Calculations on Mn11NiP23N in P1 with r²SCAN yield a formation enthalpy of -0.35 eV/atom. Calculations on rocksaline MgMoN2 with r²SCAN yield a formation enthalpy of -0.99 eV/atom. Calculations on CsTaN2 in I-42d with HSE yield a formation enthalpy of -0.96 eV/atom. With r²SCAN, we obtain for Co27Ag20Ge25Si in P-62m a formation enthalpy of -0.01 eV/atom. Calculations on Th3PaC4 in R-3m with r2SCAN+rVV10 yield a formation enthalpy of -0.48 eV/atom. Calculations on Mg4Hf7N12 in C2 with HSE yield a formation enthalpy of -1.55 eV/atom. With LDA, we obtain for TiTcSi in P-62m a formation enthalpy of -0.88 eV/atom. Calculations on SmTa26C27 in P-3m1 with r²SCAN yield a formation enthalpy of -0.66 eV/atom. With r²SCAN, we obtain for Al2CO in I-42d a formation enthalpy of -1.41 eV/atom. Calculations on Ni4BP7 in R3 with LDA yield a formation enthalpy of -0.31 eV/atom. With r2SCAN+rVV10, we obtain for YBO3 in R-3c a formation enthalpy of -3.39 eV/atom. Calculations on AgMgBeAlTe4 in Pc with r2SCAN+rVV10 yield a formation enthalpy of -0.55 eV/atom.